{"compound": "bare Cu(111) versus β-Si3N4(0001) with 6.0 OH and 6.0 NH per nm²", "system": "initial uptake of HfCl4 after the inhibitor bis(dimethylamino)dimethylsilane (100 Pa; a layer with a one-molecule gap in each cell wherever it stays), precursor partial pressure 10 Pa", "method": "transition-state theory on optB88-vdW//r2SCAN+rVV10 (no better than guessing on published processes)", "remark": "r2SCAN+rVV10 missed its lab check on sticking probabilities; first steps on ideal surfaces, not a film's selectivity; the limits are for a further step that takes 1 s or no time; the slab has a lower form; this approach missed its lab check on selectivity; uptake on hydroxylated Si3N4 is rough", "log₁₀ of uptake rate on Cu(111) over hydroxylated Si3N4 (lower limit, 150 °C)": -8.1, "log₁₀ of uptake rate on Cu(111) over hydroxylated Si3N4 (lower limit, 250 °C)": -9.6, "log₁₀ of uptake rate on Cu(111) over hydroxylated Si3N4 (lower limit, 350 °C)": -10.6, "upper bound of log10 of the Cu(111)-to-hydroxylated-Si3N4 uptake-rate ratio at 150 °C": 0.0, "upper bound of log10 of the Cu(111)-to-hydroxylated-Si3N4 uptake-rate ratio at 250 °C": 2.2, "upper bound of log10 of the Cu(111)-to-hydroxylated-Si3N4 uptake-rate ratio at 350 °C": 2.6}